{"formula": "AlB2-type molybdenum diboride", "case": "S dopant on a B site (SB), site fraction 1/16", "xc": "DFT (PBEsol)", "substitution energy E_sub [eV]": 3.53}
{"formula": "2H-SnS2", "sg": "P-3m1", "case": "P substituting for S, under +1.6% of biaxial strain in the (0001) plane, 1 in 18", "xc": "PBE+D3(BJ)", "substitution energy E_sub [eV]": 2.06}
{"formula": "ordered GaTe0.25Se0.5S0.25", "sg": "P3m1", "case": "P dopant on a Se site (PSe) (site 1 of 2), site fraction 1/8", "xc": "PBE+D3(BJ)", "substitution energy E_sub [eV]": 1.27}
{"formula": "MgZnGeO4", "sg": "Imma", "case": "Cu dopant on a Zn site (CuZn), site fraction 1/4", "xc": "revPBE+D3(BJ)", "remark": "doubtful: it includes the strain energy of another functional's geometry", "substitution energy E_sub [eV]": 1.83}
{"formula": "rock-salt lead monotelluride", "case": "Se dopant on a Te site (SeTe), site fraction 1/16", "xc": "revTPSS", "remark": "doubtful: it includes the strain energy of another functional's geometry", "substitution energy E_sub [eV]": -0.25}
{"formula": "Nb4As3P", "sg": "C2", "case": "W substituting for Nb (site 1 of 3), 1 in 16", "xc": "SCAN", "remark": "doubtful: it includes the strain energy of another functional's geometry", "substitution energy E_sub [eV]": 1.74}
{"formula": "MoSeTe", "sg": "P-6m2", "case": "Bi dopant on a Te site (BiTe), site fraction 1/8", "xc": "DFT (PBE)", "remark": "doubtful: it includes the strain energy of another functional's geometry", "substitution energy E_sub [eV]": 1.20}
{"formula": "TaNbO5", "sg": "Pmm2", "case": "Mo dopant on a Nb site (MoNb) (site 1 of 2), site fraction 1/4", "xc": "DFT (PBEsol)", "remark": "doubtful: it includes the strain energy of another functional's geometry", "substitution energy E_sub [eV]": 3.10}
{"formula": "Ga3AlO6", "sg": "Cm", "case": "Si substituting for Ga (site 3 of 3), 1 in 9", "xc": "DFT (PBEsol)", "substitution energy E_sub [eV]": -0.53}
{"formula": "In6PAs5", "sg": "P2", "case": "Si substituting for As (site 3 of 3), 1 in 10", "xc": "PET-MAD-S 1.6+D3(BJ) (machine-learned potential)", "substitution energy E_sub [eV]": 1.62}
{"formula": "6H-barium titanium oxide", "case": "Ni dopant on a Ti site (NiTi) (site 2 of 2), site fraction 1/6", "xc": "r2SCAN meta-GGA", "substitution energy E_sub [eV]": 8.37}
{"formula": "Al2Bi2Te3", "sg": "R-3m", "case": "Se dopant on a Te site (SeTe) (3-fold site), site fraction 1/12", "xc": "DFT (PBEsol)", "substitution energy E_sub [eV]": -0.55}
{"formula": "Cu2Al3", "sg": "P-3m1", "case": "Ge dopant on an Al site (GeAl) (11-fold site), +1.6% (0001) epitaxial strain, dopant fraction 1/27", "xc": "r2SCAN meta-GGA", "substitution energy E_sub [eV]": 0.96}
{"formula": "ordered Sc0.5In0.5N", "sg": "R-3m", "case": "Zr dopant on an In site (ZrIn), +1.6% equibiaxial strain in (0001) ∥ cubic {111}, replacing 1 in every 7", "xc": "WC", "remark": "doubtful: it includes the strain energy of another functional's geometry", "substitution energy E_sub [eV]": -3.63}
{"formula": "Sc2InN3", "sg": "P-3m1", "case": "Zn dopant on an In site (ZnIn), +3% equibiaxial strain in (0001) ∥ cubic {111}, replacing 1 in every 4", "xc": "r2SCAN meta-GGA", "remark": "doubtful: it includes the strain energy of another functional's geometry", "substitution energy E_sub [eV]": 1.33}
{"formula": "ThB2C", "sg": "R-3m", "case": "O dopant on a B site (OB), site fraction 1/12", "xc": "SevenNet-l3i5 (machine-learned potential)", "substitution energy E_sub [eV]": -0.07}
{"formula": "Ga3NP2", "sg": "P3m1", "case": "C dopant on a N site (CN), site fraction 1/4", "xc": "DFT-LDA", "substitution energy E_sub [eV]": 2.24}
{"formula": "ordered Ge0.3Si0.7", "sg": "Cm", "case": "Sb dopant on a Ge site (SbGe) (site 1 of 3), site fraction 1/9", "xc": "DFT (PBE)", "remark": "doubtful: it includes the strain energy of another functional's geometry", "substitution energy E_sub [eV]": 1.05}
{"formula": "ordered CuIn0.5Ga0.5Se2", "sg": "I-4", "case": "Cd dopant on a Ga site (CdGa), site fraction 1/4", "xc": "MACE-MPA-0 (machine-learned potential)", "substitution energy E_sub [eV]": 0.31}
{"formula": "Li2Si", "sg": "R-3m", "case": "In dopant on a Si site (InSi), site fraction 1/8", "xc": "SevenNet-l3i5 (machine-learned potential)", "substitution energy E_sub [eV]": 0.48}
{"formula": "Ga3AlN3P", "sg": "P3m1", "case": "Hg dopant on a Ga site (HgGa) (site 3 of 3), site fraction 1/12", "xc": "DFT (PBEsol)", "substitution energy E_sub [eV]": 2.13}
{"formula": "In5AlAs6", "sg": "P1", "case": "Ge dopant on an As site (GeAs) (site 4 of 6), site fraction 1/12", "xc": "r2SCAN meta-GGA", "substitution energy E_sub [eV]": 1.55}
{"formula": "Ti5CN4", "sg": "I4/m", "case": "Sn dopant on a Ti site (SnTi) (next to 2 C and 4 N), site fraction 1/15", "xc": "MACE-MPA-0 (machine-learned potential)", "substitution energy E_sub [eV]": 6.14}
{"formula": "NaCu3TiSe4", "sg": "P-43m", "case": "Cd dopant on a Na site (CdNa), site fraction 1/4", "xc": "WC", "remark": "doubtful: it includes the strain energy of another functional's geometry", "substitution energy E_sub [eV]": 2.34}
{"formula": "Hf3S5Te", "case": "Bi dopant on a Te site (BiTe) in a sheet, site fraction 1/4", "xc": "DFT (PBE)", "substitution energy E_sub [eV]": 2.23}
{"formula": "cobalt monoaluminide", "sg": "P4/mmm", "case": "Fe dopant on an Al site (FeAl), -0.5% (001) epitaxial strain, dopant fraction 1/16", "xc": "PET-OMat-S (machine-learned potential)", "substitution energy E_sub [eV]": 1.22}
{"formula": "TaMoS2Se2", "sg": "P-6m2", "case": "W substituting for Mo, 1 in 4", "xc": "DFT-LDA", "remark": "doubtful: it includes the strain energy of another functional's geometry", "substitution energy E_sub [eV]": 0.23}
{"formula": "rock-salt sodium fluoride", "case": "Ba dopant on a Na site (BaNa), site fraction 1/16", "xc": "MACE-MPA-0 (machine-learned potential)", "substitution energy E_sub [eV]": -1.07}
{"formula": "cubic Laves phase YIr2", "case": "Zr dopant on an Y site (ZrY), site fraction 1/8", "xc": "r2SCAN meta-GGA", "substitution energy E_sub [eV]": 0.50}
{"formula": "HfNi2Si2", "sg": "I4/mmm", "case": "Co dopant on a Ni site (CoNi), site fraction 1/10", "xc": "MACE-MPA-0 (machine-learned potential)", "substitution energy E_sub [eV]": 0.06}
{"formula": "ordered W0.5Mo0.5S1.5Te0.5", "sg": "P3m1", "case": "Sb dopant on a W site (SbW), site fraction 1/4", "xc": "rev-vdW-DF2", "substitution energy E_sub [eV]": 4.36}
{"formula": "ordered HgS0.5Te0.5", "sg": "P3m1", "case": "Ag dopant on a Hg site (AgHg) (next to 1 S and 3 Te), site fraction 1/18", "xc": "PBE+D3(BJ)", "substitution energy E_sub [eV]": 0.38}